Calculated properties

- tetragonal V₃Mo₂Pd (P4/mmm), neutral Mo_V center (next to 8 Mo and 6 V), supercell size: 24 atoms, reference: pure elements: HSE06 hybrid DFT (remark: doubtful: it includes the strain energy of another functional's geometry) defect formation energy 0.37 eV
- rhombohedral SrHfO₃ (R-3c), neutral Sr_Hf center, calculated in a cell of 40 atoms: r2SCAN+D3(BJ) net spin moment of the cell 2 μB, largest spin moment on one atom 0.246 μB
- cubic RuCuAl (F-43m), Mo_Ru center, x_Mo = 25%: TM (remark: doubtful: the moment doesn't fit the electron count, so bands are partly filled on this k-mesh) net spin moment of the cell 1.851 μB, largest spin moment on one atom 0.614 μB
- orthorhombic Hf₂TaMoSi₂ (Pmc2₁), (010) face, 16.5 Å thick: HSE06 hybrid DFT work function 4.02 eV
- monoclinic Au₄In₃Sn₃Sb₂ (Cm), neutral V_Sb center (site 2 of 2), supercell size: 36 atoms, reference: pure elements: r2SCAN meta-GGA (remark: doubtful) defect formation energy -0.35 eV
- tetragonal PdTeI (P4₂/mmc), (001) face, 5.6 Å thick: DFT (PBEsol) density of states within about 0.2 eV of the Fermi level 0.648 states/eV per atom
- Ru4Co, (0001) film, about 11 Å thick ({111} on the underlying cubic axes), with Fe for the outermost Ru: r2SCAN meta-GGA calculated band gap 0.00 eV
- β-NiMn, Fe_Mn center, 1-in-16 replacement: r2SCAN meta-GGA lattice constant a 2.916 Å, mean distance from the doped site to its 8 nearest neighbours 2.490 Å, change in volume per atom -0.321 %
- Mg2Cd2HgTe5 (Cm), P substituting for Te (next to 2 Hg and 2 Mg), 1 in 15: DFT (PBEsol) substitution energy 1.43 eV
- monoclinic Zr₆C₃O₂ (C2/m): DFT-LDA density of states within about 0.4 eV of the Fermi level 0.309 states/eV per atom
- trigonal Cd₃S₂Te (P3m1): HSE06 hybrid DFT volume 28.5 Å³/atom
- SrMgAuAg (R3m), (11-20) surface, 14.0 Å film: HSE06 hybrid DFT work function 3.41 eV
- Zr₂TiZn₃, (101)-oriented film, approx. thickness: 12 Å, orientation: {310} (parent cubic basis), substitution: Cu for outermost Zn: DFT (PBEsol) mean distance to the nearest neighbour 2.737 Å, height between the outermost atoms 11.16 Å, distance from a replaced site to the nearest atom of the rest of the film 2.664 Å
- tetragonal Na₂HgSe₂ (I4/mmm), neutral Hg_Se center, supercell size: 25 atoms, reference: pure elements: MACE-MPA-0 (machine-learned potential) defect formation energy 1.31 eV
- Ta3NbGa2 (Amm2): DFT (PBEsol) volume 16.7 Å³/atom
- Y2Se3 (C2/m), neutral Y vacancy (site 2 of 3), 30-atom cell, Se-rich: DFT (PBEsol) defect formation energy 3.19 eV